First-principles data

r2SCAN+rVV10 run on Sr2ZrCl8 [C2/c, No. 15] finished: calculated energy band gap = 3.71 eV
r2SCAN+rVV10 run on Rb2AgPS4 [Ibam] finished: volumetric mass density = 3.32 g/cm^3, decomposition energy (negative if stable) = 84 meV/atom, E_coh = 3.40 eV/atom
HSE06 run on TlCuS [Pnma] finished: calculated energy band gap = 1.29 eV
r²SCAN run on LiTi2O4 [Imm2, No. 44], element: Li finished: average Li binding energy at interstitial sites = 1.53 eV/atom, V_avg for Li intercalation = 1.53 V, volume expansion upon Li insertion = -0.4 %, energy of the Li-filled structure relative to competing phases = -18 meV/atom, maximum lattice strain upon complete lithium intercalation = 6.6 %
r²SCAN run on ordered ScIn0.5Ga0.5 [Fm-3m, No. 225] finished: volumetric mass density = 5.54 g/cm^3, decomposition energy (negative if stable) = 86 meV/atom, E_coh = 3.86 eV/atom, total DOS at the Fermi energy = 0.49 per eV per atom
r2SCAN+rVV10 run on CaFeSbBr7 [P-1] (remark: the magnetic order is undecided) finished: net spin moment = 0.40 μB per atom
r²SCAN run on WSiB [Pnma] finished: net spin moment = 0.00 μB per atom
r2SCAN+U run on MnO2 [Pnma, No. 62] finished: formation energy from the elements = -1.83 eV/atom [expt.: MnO2 (phase not stated): formation enthalpy -520.3 kJ/mol, or -1.798 eV/atom (298 K)]
r2SCAN+rVV10, harmonic run on Cs2AgBi [Cmcm, No. 63] finished: minimum optical phonon frequency at q = 0 (r2SCAN, imaginary given as negative) = 21 cm⁻¹, max. phonon frequency at q = 0 (r2SCAN, without NAC) = 168 cm⁻¹, lowest r2SCAN phonon frequency at zone-boundary points q = G/2 (negative if imaginary) = 12 cm⁻¹, softest unstable phonon frequency calculated with the r2SCAN functional (negative, or 0 if there is none) = 0 cm⁻¹, ω_max (r2SCAN) = 171 cm⁻¹, average phonon frequency ⟨ω⟩ calculated with r2SCAN = 60 cm⁻¹
GGA-PBE run on MgZn2-type W2Ni3Si finished: bulk modulus B_0 = 269 GPa
diffusion Monte Carlo on cohesion (with LDA's fixed nodes) run on LaHI2 [P63/mmc] finished: atomisation energy per atom calculated with diffusion QMC = 3.90 eV/atom
r²SCAN run on Rb2O2 [P63/mmc] finished: formation energy from the elements = -1.06 eV/atom [expt.: Rb2O2 (Immm): formation enthalpy -472 kJ/mol (298 K)]